Calculated properties

When gaseous InCl2(Me-amd) (name: dichloro(N,N'-dimethylacetamidinato)indium) is calculated with G0W0@ωB97X-D3(BJ)//ωB97X-D3(BJ) (remark: not checked against measurements), the binding energy of occupied level 20 (counted from the highest, with levels of like energy grouped) is 24.8 eV, the binding energy of occupied level 21 (counted from the highest, with levels of like energy grouped) is 24.9 eV, the binding energy of occupied level 22 (counted from the highest, with levels of like energy grouped) is 25.1 eV, the binding energy of occupied level 23 (counted from the highest, with levels of like energy grouped) is 25.2 eV, the binding energy of occupied level 24 (counted from the highest, with levels of like energy grouped) is 27.4 eV and the binding energy of occupied level 25 (counted from the highest, with levels of like energy grouped) is 30.0 eV. We ran G0W0@ωB97X-D3(BJ)//ωB97X-D3(BJ) on gaseous AlMe2(hfac) (name: (hexafluoroacetylacetonato)dimethylaluminium) (remark: not checked against measurements) and found that its binding energy of occupied level 20 (counted from the highest, with levels of like energy grouped) is 21.7 eV, its binding energy of occupied level 21 (counted from the highest, with levels of like energy grouped) is 21.8 eV, its binding energy of occupied level 22 (counted from the highest, with levels of like energy grouped) is 22.7 eV, its binding energy of occupied level 23 (counted from the highest, with levels of like energy grouped) is 24.4 eV, its binding energy of occupied level 24 (counted from the highest, with levels of like energy grouped) is 25.3 eV and its binding energy of occupied level 25 (counted from the highest, with levels of like energy grouped) is 26.4 eV. When gaseous SnCl4(NHMe2) (name: tetrachloro(dimethylamine)tin) is calculated with G0W0@ωB97X-D3(BJ)//ωB97X-D3(BJ) (remark: not checked against measurements), the binding energy of occupied level 20 (counted from the highest, with levels of like energy grouped) is 30.1 eV. When gaseous ZnCl2(thf) (name: dichloro(tetrahydrofuran)zinc) is calculated with G0W0@ωB97X-D3(BJ)//ωB97X-D3(BJ) (remark: not checked against measurements), the binding energy of occupied level 20 (counted from the highest, with levels of like energy grouped) is 24.0 eV, the binding energy of occupied level 21 (counted from the highest, with levels of like energy grouped) is 24.5 eV, the binding energy of occupied level 22 (counted from the highest, with levels of like energy grouped) is 25.8 eV and the binding energy of occupied level 23 (counted from the highest, with levels of like energy grouped) is 33.3 eV.